Calculations on zinc substituting for titanium (Zn_{Ti}) in 1T-TiTe2 (space group P-3m1, No. 164) (substitution level 1/9) with rVV10 yield a DOS within ~0.4 eV of E_F of 0.556 states/eV per atom.